amorphous gallium zinc oxide with an atomic Ga:Zn ratio of 1:2, Ga atom (bonded to 4 O at 1.82 to 1.92 Å), pristine structure from quench run 1 / LAK on r2SCAN geometries (remark: such values missed their lab check; a learned potential made the glass) / ⁷¹Ga QCC (C_Q): 15.9 MHz
thermal ALD of Rh on Rh(111) from Rh(CH2CHCHCH2)Cp, then chd, doses: 10 Pa for 2 s then 100 Pa for 10 s, with 5 s purges, chd: 1,3-cyclohexadiene / a mean-field microkinetic model on rev-vdW-DF2 (worse than guessing on published processes) (remark: this model missed its lab check; the precursor already loosens a ligand as it lands; the model has no sink for the precursor's carbon, so any that stays limits growth; no growth of Rh, with solid C favoured; that may be false, as this functional puts deposition too far uphill; a gap in growth may be false, as a full layer can jam in the model) / net Rh loading per cycle at T = 400 °C: 0.00 atoms/nm²
(Mg, Ta) co-doped anatase TiO2 (4 Mg_Ti + 8 Ta_Ti in 12 f.u.), lowest-energy arrangement identified, zero stress, space group P-1, ideal anatase setting with a ≤ b, monodomain, clamped (constant-strain) response at 0 K / LDA (remark: the same calculation in r2SCAN+rVV10 missed its lab check) / b-axis large-signal dielectric constant κ for a ±1 MV/cm field swing: 22.5 / electric-field-induced polarisation in the b direction under 1 MV/cm: 1.90 μC/cm² / energy storage density at 1 MV/cm along b: 0.95 J/cm³
V_O near the Al2O3/Ge(001) interface, in a-Al2O3 at a distance of 1.4 Å from interface 1, where the upper Ge(001) surface meets Al2O3, position coordinated to 1 Al and 1 Ge / r2SCAN (remark: one site in one model; one charge is only metastable; includes a wider rearrangement of the stack; not converged with the cell's size; a lower structure may be missing; the same calculation in HSE06 missed its lab check) / thermodynamic charge-state transition energy (+2/0) from the top of the germanium valence band: -0.16 eV
gas-phase formation of Ni(CH2CHCH2)(SiH3) and SiH3CH2CHCH2 from Ni(CH2CHCH2)2 and Si2H6 by silylation / CCSD(T)//ωB97X-D3(BJ) (remark: not checked against measurements; a large T1 diagnostic) / enthalpy of reaction at 298 K: 122.2 kJ mol⁻¹
4H-SiC [P63mc], Si on C's site next to a vacancy of C, 4H polytype, charge 0, C1 symmetry, local vibrational mode: the highest of 2, in a phonon gap / r2SCAN / fractional contribution of the defect's silicon atom to the kinetic energy of the mode: 0.42 / mode KE fraction on Si at 2.17 Å from the defect Si (maximum over 2 such atoms): 0.24 / fraction of the mode's kinetic energy on a Si atom 2.17 Å from the defect Si (smaller fraction of 2 such atoms): 0.17 / tilt of the defect Si atom's oscillation direction away from the c-axis: 26 deg
orthorhombic Ni2Si [Pnma, No. 62], P_Ni defect, Ni 4c site with nearest-neighbor Si at 2.29 Å / PBEsol + defect scattering theory (remark: not checked against measurements) / direction-averaged residual resistivity per atomic percent in the dilute limit: 30.5 μΩ cm per at.%
Si-Si bond oxidation by Br2 in water (silicon cluster model Si(OH)3-SiH3), concerted oxidation with 3 additional explicit waters, etchant concentration 1 mol L⁻¹ / r2SCAN-D4/SMD//B3LYP-D4 (remark: this method missed its lab check) / Gibbs free energy barrier at 25 °C (largest rise from the reactants or any preceding minimum): 38.3 kJ mol⁻¹ / log₁₀(k_TST/s⁻¹) per bond (25 °C, [etchant] = 1 M): 6.1
O on N's site in a stack of amorphous HfO2 and amorphous SiO2 between TiN(001) electrodes with 1.7 more O per nm², in the electrode's outer plane at interface 1 (with the amorphous HfO2), at a site bonded to 5 Ti, 8.6×10¹³ per cm² / HSE06 (remark: one site in one model; not checked against measurements) / formation energy at the Fermi energy of the electrode, using O2 and N2 molecules as chemical potential references: -2.26 eV
gaseous CH2FCHF2, name: 1,1,2-trifluoroethane / binary-encounter-Bethe (BEB) theory on Hartree-Fock orbitals with an ωB97M-V threshold (remark: not checked against measurements; its ionization threshold is unsure) / total electron ionization cross section at 200 eV: 6.24 Å² / total electron ionization cross section at 500 eV: 4.10 Å² / total electron ionization cross section at 1000 eV: 2.60 Å²
In-Ga-Zn oxide (amorphous, 2:1:1 metal atomic ratio), Ga atom (bonded to 4 O; to 5 O without the defect; 2.37 Å from the defect) at an O vacancy (charge 0; the missing O was bonded to 3 In and 1 Ga; nearest metals In at 1.5 Å, In at 1.9 Å, Ga at 2.4 Å, In at 2.8 Å and Zn at 3.2 Å) / HSE06 on r2SCAN geometries (remark: such values missed their lab check; a learned potential made the glass; includes a lasting rearrangement of the glass) / ⁷¹Ga QCC (C_Q): 19.6 MHz
an isolated pair of neutral Co and Zr atoms, lowest electronic state found, head-on collision, by centre-of-mass energy / scalar-relativistic MP2 (remark: not checked against measurements; less sure, as one determinant describes the pair poorly) / internuclear separation at closest approach for E = 100 eV: 0.989 angstrom